Compound; Space group; Theory; Result
GaCo₂Sc; Fm-3m, cubic; DFT-r2SCAN; "avg. Bader charge (Sc) 1.44 e; avg. Bader charge (Co) -0.64 e; avg. Bader charge (Ga) -0.15 e"
C₁₂H₈Eu₂N₄O₁₄; C2/c, monoclinic; r²SCAN+rVV10; electron effective mass along [001] 13 m0